Calculated properties

Calculations on InGaN2 in P4/mmm with PBE (remark: doubtful) yield a density of states within about 0.2 eV of the Fermi energy of 0.100 states/eV per atom.
Calculations on Li2MgHg in Fm-3m with PBE yield a density of states within about 0.2 eV of the Fermi energy of 0.337 states/eV per atom and a Fermi velocity averaged over the Fermi surface of 9.872 10⁵ m/s.
Calculations on a two-dimensional structure of ScSbSe3 with r²SCAN (remark: doubtful: it includes the strain energy of another functional's geometry) yield a ΔH_f of -1.07 eV atom⁻¹.
Calculations on MnCdSn2O6 in R3 with MACE-MPA-0 (machine-learned potential) yield a mean atomic volume of 13.0 A^3/atom.